r2SCAN+D4 gives CaO in P63/mmc, no. 194 (-0.75% biaxial strain parallel to (0001)) a wavenumber of the lowest-lying optical phonon at the Brillouin zone centre (negative if imaginary) of 190.2 cm⁻¹, a mean electronic dielectric constant ε_∞ of 3.603, a directionally averaged long-wavelength refractive index of 1.898 and a birefringence Δn (n_e − n_o) of 0.043. Measurements on unstrained CaO (NaCl type, Fm-3m) find an electronic permittivity of 3.28. Measurements on unstrained CaO (cubic, Fm-3m) find a refractive index of 1.837 (293 K). r²SCAN gives BiAlF6 in R-3, no. 148 (at a pressure of 8 GPa) a wavenumber of the lowest-lying optical phonon at the Brillouin zone centre (negative if imaginary) of 99.41 cm⁻¹. MACE-MPA-0 (machine-learned potential) predicts that BaSiTe3 in P-1, no. 2 has a wavenumber of the lowest-lying optical phonon at the Brillouin zone centre (negative if imaginary) of 22.01 cm⁻¹. GGA-PBEsol gives SiGe7 in P3m1, no. 156 a wavenumber of the lowest-lying optical phonon at the Brillouin zone centre (negative if imaginary) of 49.16 cm⁻¹, a directionally averaged lattice thermal conductivity κ_L at room temperature of 34.60 W/m-K, a lattice thermal conductivity κ_⊥ (normal to c) at room temperature of 37.92 W/m-K, a κ_L,c(300 K) of 27.98 W/m-K and an isotopically pure lattice thermal conductivity κ_pure at room temperature, averaged over x, y and z of 38.68 W/m-K. r2SCAN+D3(BJ) gives 3R-MoSe2 (+1.5% [11-20] uniaxial strain, lateral dimensions fixed) a wavenumber of the lowest-lying optical phonon at the Brillouin zone centre (negative if imaginary) of 168.9 cm⁻¹. GGA-PBEsol gives Y3PdZn2 in P-3m1, no. 164 a wavenumber of the lowest-lying optical phonon at the Brillouin zone centre (negative if imaginary) of 58.70 cm⁻¹, a phonon-induced electrical resistivity parallel to the basal plane at room temperature of 36.04 uOhm cm, a phonon-limited resistivity along the c axis at room temperature of 42.69 uOhm cm, a λ_ep of 0.400 and an average distance an electron travels between collisions at room temperature of 5.000 nm. r²SCAN predicts that TiSn in P63/mmc, no. 194 has a wavenumber of the lowest-lying optical phonon at the Brillouin zone centre (negative if imaginary) of 121.4 cm⁻¹. GGA-PBEsol predicts that Al2BN2P in Imm2, no. 44 has a wavenumber of the lowest-lying optical phonon at the Brillouin zone centre (negative if imaginary) of 243.5 cm⁻¹. r²SCAN gives KInS2 in I-4m2, no. 119 a wavenumber of the lowest-lying optical phonon at the Brillouin zone centre (negative if imaginary) of 79.34 cm⁻¹, a directionally averaged lattice thermal conductivity κ_L at room temperature of 2.863 W/m-K, a lattice thermal conductivity κ_⊥ (normal to c) at room temperature of 3.709 W/m-K, a κ_L,c(300 K) of 1.170 W/m-K and an isotopically pure lattice thermal conductivity κ_pure at room temperature, averaged over x, y and z of 2.879 W/m-K. PET-OMat-S (machine-learned potential) gives LuZr3In2 in P-3m1, no. 164 a wavenumber of the lowest-lying optical phonon at the Brillouin zone centre (negative if imaginary) of 60.83 cm⁻¹. LDA predicts that GeSb2Se4 in R-3m, no. 166 (-1.5% [0001] uniaxial strain) has a wavenumber of the lowest-lying optical phonon at the Brillouin zone centre (negative if imaginary) of 45.89 cm⁻¹. PET-MAD-S 1.6 (machine-learned potential) predicts that H4PbNCl3 in R3, no. 146 has a wavenumber of the lowest-lying optical phonon at the Brillouin zone centre (negative if imaginary) of 59.36 cm⁻¹.